Computed values

Calculations on tetragonal W-Ta compound W4Ta3 (I4mm, No. 107) with GGA-PBEsol yield a theoretical density of 18.03 g/cc, an average nearest-neighbor distance of 2.693 angstrom, a unit-cell parameter a of 2.693 angstrom, a c lattice constant of 32.45 angstrom and a Ta-site bond length averaged over the 12 nearest neighbours of 2.918 angstrom.
With PET-OMat-S (machine-learned potential), we obtain for cubic Ba-Hg compound BaHg (Pm-3m, No. 221) (under biaxial strain of +1% in the (001) plane) an average volume per atom of 38.2 Å³/atom.
Calculations on tetragonal dimanganese arsenide (Mn2As) (P4/nmm, No. 129) (opposite spins on successive (110) layers) with GGA-PBEsol yield a theoretical density of 7.786 g/cc and an average nearest-neighbor distance of 2.454 angstrom.
With GGA-PBEsol, we obtain for trigonal indium gallium aluminum nitride InGaAl2N4 (P3m1, No. 156) (ε_[1-100] = -1%, uniaxial) an electron effective mass of 0.20 m_0.
Calculations on monoclinic indium gallium phosphide In2GaP3 (Cm, No. 8) (Cm configuration) with WC (remark: doubtful: it includes the strain energy of another functional's geometry) yield a relative energy E_rel (reference: Imm2 ordering) of 6.107 meV atom⁻¹.
Calculations on hexagonal molybdenum mononitride (MoN) (P63/mmc, No. 194) with GGA-PBE yield a DOS within ~0.2 eV of EF of 0.403 states/eV per atom and an energy relative to the P63mc phase of 13.08 meV atom⁻¹.
With GGA-PBEsol, we obtain for rhombohedral LiNiOS (R3m, No. 160) (at p = 4 GPa) a unit-cell parameter a of 3.009 angstrom, a c lattice constant of 16.08 angstrom, a theoretical density of 4.493 g/cc, an average nearest-neighbor distance of 2.036 angstrom, a shortest Ni nearest-neighbour distance of 2.057 angstrom and a longest Ni bond length in the first coordination shell of 2.173 angstrom.
With MACE-MPA-0 (machine-learned potential), we obtain for lonsdaleite silicon (under biaxial strain of -0.75% in the (0001) plane) a strain energy per atom of 1.508 meV atom⁻¹ and a mean biaxial stress (tension positive) of -1.586 GPa.
With PET-OMAD-S+D3(BJ) (machine-learned potential), we obtain for orthorhombic hafnium titanium oxide HfTi3O8 (Pmmm, No. 47) (ε_[010] = -0.8%, uniaxial) a strain energy per atom of 0.896 meV atom⁻¹ and a σ (uniaxial, tension positive) of -3.324 GPa.
With DFT-LDA, we obtain for tetragonal barium zirconium titanium oxide Ba2ZrTiO6 (P4mm, No. 99) (ε_[100] = -1%, uniaxial) an average volume per atom of 13.3 Å³/atom.
With PBE0, we obtain for rhombohedral barium aluminum zirconium oxide BaAl2ZrO6 (R32, No. 155) a calculated direct gap Eg,dir of 5.330 eV.
With PET-OMat-S (machine-learned potential), we obtain for trigonal zirconium molybdenum nitride ZrMoN2 (P-3m1, No. 164) a minimum optical phonon frequency ω_min at the Γ point (imaginary modes negative) of 145.1 1/cm.
Calculations on NbTiO4 (Pmn21) (on the lattice of NbWO4) with r²SCAN yield a DOS within ~0.4 eV of EF of 0.219 states/eV per atom.
With r²SCAN+rVV10, we obtain for monoclinic WMoS3Te (P21/m, No. 11) a unit-cell parameter a of 5.616 angstrom, a unit cell dimension b of 3.256 angstrom, a c lattice constant of 13.25 angstrom, a theoretical density of 6.906 g/cc, an average nearest-neighbor distance of 2.453 angstrom and a β (conventional cell) of 92.30 deg.
With GGA-PBEsol, we obtain for trigonal Ga3P2Sb (P3m1, No. 156) a theoretical density of 4.779 g/cc, an average nearest-neighbor distance of 2.396 angstrom, a unit-cell parameter a of 4.001 angstrom, a c lattice constant of 9.845 angstrom and a Ga-site bond length averaged over the 4 nearest neighbours of 2.457 angstrom.
Calculations on YInN2 (C2/m) (+2% uniaxial strain along [100], other dimensions held) with GGA-PBEsol yield a strain energy per atom of 4.984 meV atom⁻¹ and a σ (uniaxial, tension positive) of 6.029 GPa.